Simulation summary

Calculations on Cu2Mg2Ca3P4 (P-3m1, No. 164) with PBEsol yield a shear modulus (VRH average) of 49.88 GPa, a Young's modulus E in the Hill approximation of 121.1 GPa, an elastic stiffness c11 of 158.4 GPa, an elastic stiffness c12 of 47.72 GPa and an elastic stiffness c13 of 34.73 GPa.
With PET-OMAD-S+D3(BJ) (machine-learned potential), we obtain for MgCdSTe (Pmm2, No. 25) a mean atomic volume of 27.3 Å^3/atom.
With HSE06+D3(BJ), we obtain for BiAsSe (C2/m, No. 12) a mean atomic volume of 25.9 Å^3/atom.
Calculations on silica (Ibam, No. 72) (at 6 GPa) with HSE06+D3(BJ) yield a calculated E_g of 7.09 eV. Measurements on SiO2 (phase not stated) at ambient pressure find a band gap of 9.0 eV (300 K).
With optPBE-vdW, we obtain for BiSbSSe2 (P3m1, No. 156) an elastic stiffness c13 of 13.53 GPa, an elastic stiffness c33 of 31.22 GPa, an elastic stiffness c44 of 6.56 GPa and a Poisson's ratio (Voigt–Reuss–Hill average) of 0.290.
Calculations on In4NP2Bi (Pmm2, No. 25) with sX-LDA yield a calculated E_g of 0.00 eV.
Calculations on GeSi10C (P3m1, No. 156) (-3% biaxial strain in the (0001) plane) with GFN1-xTB (tight binding) (remark: without LO-TO splitting) yield a highest phonon wavenumber at q = 0 (without LO–TO splitting) of 634 cm^-1.
With r2SCAN, we obtain for K5PS (P4/mmm, No. 123) a mean atomic volume of 32.1 Å^3/atom.
Calculations on ZnIr2Se4 (Fd-3m) with r2SCAN (remark: without LO-TO splitting) yield a highest phonon wavenumber at q = 0 (without LO–TO splitting) of 250 cm^-1.
With PBEsol, we obtain for Mg3CdO4 (Cmmm) (at 15 GPa) (remark: without LO-TO splitting) a highest phonon wavenumber at q = 0 (without LO–TO splitting) of 634 cm^-1.
With PBEsol, we obtain for BaLiSeH (P4/nmm, No. 129) a mean atomic volume of 22.2 Å^3/atom.
With r2SCAN, we obtain for CsTlTeSe4 (Cm) a lowest zone-centre optic mode frequency (negative when imaginary) of 25.31 cm^-1.
Calculations on Rb2HfBr6 (Fm-3m) with HSE06 yield a calculated E_g of 4.42 eV.
With HSE06, we obtain for AgCuPS4 (I-4) a calculated E_g of 0.00 eV.
With MGGAC, we obtain for 1T-vanadium diselenide (P-3m1, No. 164) (+2% uniaxial strain along [0001], other dimensions held) a magnetization M of 0.36 μB/atom.
Calculations on PbZnSSe (P-6m2, No. 187) with LDA yield a formation energy from the elements of -0.47 eV per atom.
Calculations on W2V (C2/m, No. 12) with RPA@r²SCAN yield a formation energy from the elements of -0.09 eV per atom.
Calculations on MgScCuZn (F-43m) with r2SCAN yield an EPC constant λ of 0.353 and a 300 K electron mean free path of 8.419 nm.
Calculations on NbRu2Ga (Fm-3m) (on the lattice of VRu2Ga) with r²SCAN+SOC yield a density of states N(E) averaged over approximately E_F ± 0.2 eV of 0.053 states/eV per atom.
With rVV10, we obtain for Ni3Fe (P4/mmm, No. 123) (on the lattice of FePt3) a calculated E_g of 0.00 eV.
With r2SCAN, we obtain for B2NP (I-42d) (remark: without LO-TO splitting) a highest phonon wavenumber at q = 0 (without LO–TO splitting) of 930 cm^-1.
Calculations on AlGaIn2N4 (P3m1, No. 156) with PBEsol yield a calculated minimum direct energy gap of 0.424 eV.
Calculations on L10 PtV (-2% biaxial strain in the (001) plane) with PET-OMat-S (machine-learned potential) yield a lowest zone-centre optic mode frequency (negative when imaginary) of 166.8 cm^-1.
Calculations on Zn3RuLa2 (R-3m, No. 166) with SevenNet-0 (machine-learned potential) (remark: doubtful: it relaxed to a cell whose proportions differ from the given one's by over 8%) yield an elastic stiffness c44 of 23.21 GPa and a Poisson's ratio (Voigt–Reuss–Hill average) of 0.428.